1. ZrHg3GeTe (P4/nmm): r2SCAN formation energy per atom -0.44 eV atom⁻¹
2. SrCaCu2P2 (Pnnm): HSE06 formation energy per atom -0.94 eV atom⁻¹
3. orthorhombic CrFe2As (chromium iron arsenide) (Cmcm): r2SCAN formation energy per atom -0.14 eV atom⁻¹
4. tetragonal BeZrN2 (beryllium zirconium nitride) (I-42d): r2SCAN formation energy per atom -1.20 eV atom⁻¹